formula & symmetry & system & method & remark & defect formation enthalpy ΔH$_f$ [eV] \\
\hline
rhombohedral SrB$_2$NbO$_6$ & R-3, No. 148 & neutral O vacancy, 30-atom simulation cell, with respect to the elemental phases & PBEsol & - & 5.3 \\
Mg3Cd3S2Se4 & P3m1 & neutral Cd-on-Mg antisite (next to 3 S and 1 Se), 36-atom cell, from the pure elements & SevenNet-l3i5+D3(BJ) (machine-learned potential) & - & 1.5 \\
rhombohedral Ti$_3$WZrC$_5$ & R3m, No. 160 & neutral C vacancy (site 1 of 5), 40-atom simulation cell, with respect to the elemental phases & r2SCAN+SOC & doubtful: it includes the strain energy of another functional's geometry & 1.1 \\
monoclinic Pt$_4$SSe$_5$Te$_2$ & Pm, No. 6 & neutral S-on-Pt antisite defect (next to 4 Se and 2 Te), 24-atom simulation cell, with respect to the elemental phases & r2SCAN+rVV10 & doubtful: it includes the strain energy of another functional's geometry & 2.2 \\
trigonal InBaTeO$_6$ & P312, No. 149 & neutral interstitial Ba, 27-atom simulation cell, with respect to the elemental phases & MACE-MPA-0 (machine-learned potential) & - & -6.7 \\
monoclinic PtSnS$_3$Se & C2/m, No. 12 & neutral Pt-on-Sn antisite defect (next to 4 S and 2 Se), 48-atom simulation cell, with respect to the elemental phases & r2SCAN & - & 0.0 \\
rhombohedral Sr$_2$NaKBr$_6$ & R3, No. 146 & neutral Br vacancy (site 2 of 2), 30-atom simulation cell, with respect to the elemental phases & PET-OMat-S (machine-learned potential) & - & 3.8 \\
Sr3Au9Ag2 & C2/m & neutral Ag-on-Au antisite (8-fold site), 28-atom cell, from the pure elements & MS-B86bl & doubtful: it includes the strain energy of another functional's geometry & 0.3 \\
trigonal Sn$_2$Sb$_2$Te$_5$ & P-3m1, No. 164 & neutral H in an interstitial position, 36-atom simulation cell, with respect to the elemental phases & HSE06 & doubtful: it includes the strain energy of another functional's geometry & 1.4 \\
trigonal TlGeVCl$_6$ & P312, No. 149 & neutral Cl vacancy, 27-atom simulation cell, with respect to the elemental phases & WC & doubtful: it includes the strain energy of another functional's geometry & 2.4 \\
rhombohedral NiPd$_3$Se$_6$ & R3, No. 146 & neutral Pd vacancy (site 1 of 3), 30-atom simulation cell, with respect to the elemental phases & MACE-MPA-0 (machine-learned potential) & - & 1.1 \\
Rb2VF4 & I4/mmm & neutral F vacancy (next to 1 V), 28-atom cell, from the pure elements & r2SCAN+rVV10 & - & 6.4 \\
Y8CoIn3 & P63mc & neutral Y-on-In antisite, 24-atom cell, from the pure elements & HSE06 & doubtful: it includes the strain energy of another functional's geometry & 3.2 \\
trigonal Ag$_4$Sc$_3$Ge$_2$ & P31m, No. 157 & neutral Ag vacancy (9-fold site), 27-atom simulation cell, with respect to the elemental phases & r2SCAN+rVV10 & doubtful: it includes the strain energy of another functional's geometry & 0.5 \\
orthorhombic Au$_2$PdHf & Pmmn, No. 59 & neutral Au vacancy, 32-atom simulation cell, with respect to the elemental phases & r2SCAN & - & 1.7 \\
tetragonal Al$_5$NiPt$_2$Ru$_2$ & P4/mmm, No. 123 & neutral Al-on-Pt antisite defect, 40-atom simulation cell, with respect to the elemental phases & r2SCAN-L & doubtful: it includes the strain energy of another functional's geometry & 1.8 \\